DFT results

LaKSeTe (space group R3m)
functional: LDA
enthalpy of formation: -1.63 eV/atom

CsK2SbO4 (space group I-4)
functional: LDA
enthalpy of formation: -1.81 eV/atom

AgPdRhTa (space group Pmmm)
functional: PET-MAD-S 1.6 (machine-learned potential)
enthalpy of formation: -0.14 eV/atom

CuLaAg2 (space group F-43m)
functional: HSE06
remark: doubtful: it includes the strain energy of another functional's geometry
enthalpy of formation: -0.13 eV/atom

InSc7N8 (space group P4/mmm)
functional: HSE06
enthalpy of formation: -1.79 eV/atom

InTi3C (space group Cmmm)
functional: r2SCAN+D3(BJ)
enthalpy of formation: -0.62 eV/atom

ZnPtTaLi (space group F-43m)
functional: PBEsol
enthalpy of formation: -0.44 eV/atom

AlKC2O6 (space group R-3)
functional: WC
remark: doubtful: it includes the strain energy of another functional's geometry
enthalpy of formation: -2.00 eV/atom

AlGaIn3Sb5 (space group R3m)
functional: HSE06
remark: doubtful: it includes the strain energy of another functional's geometry
enthalpy of formation: -0.22 eV/atom

MnAs2 (space group Pnnm)
functional: HSE06
remark: doubtful
enthalpy of formation: -0.18 eV/atom

Pb2CdO2I2 (space group C2/m)
functional: rVV10
enthalpy of formation: -1.18 eV/atom

AlInLi2S2Se2 (space group P1)
functional: rev-vdW-DF2
enthalpy of formation: -1.12 eV/atom

Ag2SCl6 (space group C2/m)
functional: PET-MAD-S 1.6 (machine-learned potential)
enthalpy of formation: -0.37 eV/atom

RuTaK2O6 (space group Fm-3m)
functional: TM
remark: not the ground state; doubtful
enthalpy of formation: -2.00 eV/atom

InAl2BP4 (space group P3m1)
functional: TM
enthalpy of formation: -0.13 eV/atom

Zr3S4Se2 (space group C2/m)
functional: rVV10
enthalpy of formation: -1.57 eV/atom